Zr2TaGe2 in P4/mbm | PET-OMat-S (machine-learned potential) | compression modulus 143 GPa
MgY2N in P63/mmc, substitutional cadmium impurity at the magnesium site (Cd_Mg), 1/8 substitution | DFT-HSE06 | electronic density of states near the Fermi level (within about 0.4 eV) 0.716 states/eV per atom
Pt2BiSbAs2 in P21 | DFT (LDA) | computed band gap 0.00 eV
CrPd3Cu3 in P63/m | DFT-PBEsol (remark: not the ground state) | computed band gap 0.00 eV
NiSiO3 (nickel metasilicate) in C2/c | DFT-r2SCAN | maximum spin magnetic moment on a single atom 1.718 μ_B
HfTi3C2N2 in P4/mmm, neutral N vacancy (next to 2 Hf and 4 Ti), 32-atom cell | DFT-r2SCAN | average outward relaxation of the first-neighbor shell around the defect 0.089 Å | largest displacement magnitude among host-lattice atoms 0.110 Å
ordered Hg0.25Zn0.75Te in Pmm2, neutral interstitial fluorine atom (F_i), 32-atom supercell, elemental reference states | DFT (LDA) | formation energy -2.18 eV
Ti4AlC2S in P-6m2, neutral vacancy on the titanium sublattice (V_Ti) (site 1 of 2), supercell size: 32 atoms | rev-vdW-DF2 | electronic density of states near the Fermi level (within about 0.4 eV) 0.399 states/eV per atom
4H-silicon carbide, substitutional rhodium impurity at the silicon site (Rh_Si) (site 2 of 2), 1/16 substitution | PBE0 (remark: doubtful) | computed largest gap near EF 1.129 eV | net spin magnetisation per cell 0.500 μ_B | maximum spin magnetic moment on a single atom 0.243 μ_B [observed: undoped SiC (4H, P63mc): band gap = 3.26 eV (300 K)]
chalcopyrite ZnSnP2 in I-42d, Mo substituting for Zn, 1 in 8 | DFT-r2SCAN | energy of substitution 1.89 eV
K2CuCoH6(11-20) in P-3m1, film thickness 5.6 Å | DFT-HSE06 | computed lowest direct bandgap 2.986 eV
VIrCuGa in F-43m, (110) surface, 6.3 Å film | PET-OMat-S (machine-learned potential) | specific surface energy 1.58 J m⁻²
Si2C3 in Cm | DFT-HSE06 | length of lattice vector a 10.09 Å | unit-cell edge length b 2.977 Å | lattice constant c 7.317 Å
Zr3Ti2Ag(110) in P4/mmm, film thickness 6.5 Å | PBEsol+DMFT | long-time d-shell moment in the paramagnet (maximum over sites) 0.348 μ_B | maximum instantaneous local moment of a d shell 1.704 μ_B | m*/m_band 1.144
Au2Zn2Al, film, in (010) orientation,, ~14 Å thick, indexed on the ordered crystal's axes, outermost Au replaced by Ni | DFT-HSE06 (remark: doubtful: the cells may differ in a second way, such as a distortion that only some of them made, so their differences needn't come from the stated change) | electronic density of states near the Fermi level (within about 0.2 eV) 0.265 states/eV per atom
ZrTa2Ge6 in C222 | DFT-PBEsol | average volume per atom 16.3 Å3/atom